{"compound": "SnNi8Y2Ge", "space_group": "Immm, No. 71", "method": "r2SCAN", "electronic density of states near the Fermi level (within about 0.4 eV) [states/eV per atom]": 0.709, "maximum phonon frequency at Γ (simulation cell) [cm^-1]": 314.7, "energy relative to the composition-weighted average of YNi4Sn and YNi4Ge in their Cmmm forms [meV atom⁻¹]": 6.932}
{"compound": "Cu2ZrSi2", "space_group": "Fmmm, No. 69", "method": "r2SCAN", "electronic density of states near the Fermi level (within about 0.4 eV) [states/eV per atom]": 0.234}
{"compound": "W3MoV4", "space_group": "Fmmm, No. 69", "method": "PBEsol", "electronic density of states near the Fermi level (within about 0.4 eV) [states/eV per atom]": 0.917, "G_VRH [GPa]": 86.12, "Hill Young's modulus EH [GPa]": 232.2, "maximum phonon frequency at Γ (simulation cell) [cm^-1]": 314.9, "energy relative to the composition-weighted average of VMo and VW in their Cmmm forms [meV atom⁻¹]": 0.597, "VRH Poisson's ratio": 0.348}
{"compound": "4Hb-tantalum disulphide", "system": "(0001) in-plane biaxial strain of -1%", "method": "HSEsol", "electronic density of states near the Fermi level (within about 0.4 eV) [states/eV per atom]": 0.421}
{"compound": "Ir3Se8", "space_group": "R-3, No. 148", "method": "HSE06", "electronic density of states near the Fermi level (within about 0.4 eV) [states/eV per atom]": 0.281}
{"compound": "Ti4S2Se5Te", "space_group": "P3m1, No. 156", "method": "r2SCAN", "electronic density of states near the Fermi level (within about 0.4 eV) [states/eV per atom]": 0.353}
{"compound": "Ni4AuPdRh2Ge4", "space_group": "I4mm, No. 107", "system": "+1.6% biaxial strain parallel to (001), zero out-of-plane strain", "method": "r2SCAN", "electronic density of states near the Fermi level (within about 0.4 eV) [states/eV per atom]": 0.326, "energy relative to the unstrained structure [meV atom⁻¹]": 8.161, "mean biaxial stress (tension positive) [GPa]": 5.776}
{"compound": "HfPd3", "space_group": "Pm-3m, No. 221", "method": "HSE12s", "remark": "doubtful: the average over energy may be far from the value at the Fermi level itself, and can even change the other way", "electronic density of states near the Fermi level (within about 0.4 eV) [states/eV per atom]": 0.305}
{"compound": "Sn2AlAg3Sr6", "space_group": "C2, No. 5", "system": "uniaxial [001] strain of +2%", "method": "AM05", "electronic density of states near the Fermi level (within about 0.4 eV) [states/eV per atom]": 0.744}
{"compound": "MgPt2La2", "space_group": "C2/m, No. 12", "method": "LDA", "electronic density of states near the Fermi level (within about 0.4 eV) [states/eV per atom]": 0.767}
{"compound": "Zn2TeCl2", "space_group": "C2/m, No. 12", "method": "HSE06+D3(BJ)", "electronic density of states near the Fermi level (within about 0.4 eV) [states/eV per atom]": 0.082}
{"compound": "Ni4Mg2As3P", "space_group": "Amm2, No. 38", "method": "PBEsol", "electronic density of states near the Fermi level (within about 0.4 eV) [states/eV per atom]": 0.449, "maximum phonon frequency at Γ (simulation cell) [cm^-1]": 420.3}
{"compound": "CrV", "space_group": "C2/c, No. 15", "method": "r2SCAN", "electronic density of states near the Fermi level (within about 0.4 eV) [states/eV per atom]": 0.837}
{"compound": "Zn2Sr", "space_group": "Imma, No. 74", "system": "constrained to the SrAl2 lattice", "method": "HSE06", "electronic density of states near the Fermi level (within about 0.4 eV) [states/eV per atom]": 0.550}
{"compound": "zirconium monosilicide (ZrSi)", "space_group": "Cmcm, No. 63", "method": "r2SCAN", "electronic density of states near the Fermi level (within about 0.4 eV) [states/eV per atom]": 0.370}
{"compound": "VTaHfC2", "space_group": "C2, No. 5", "method": "r²SCAN+D3(BJ)", "electronic density of states near the Fermi level (within about 0.4 eV) [states/eV per atom]": 0.343, "energy relative to the composition-weighted average of HfV2C2 and HfTa2C2 in their Immm forms [meV atom⁻¹]": 38.05}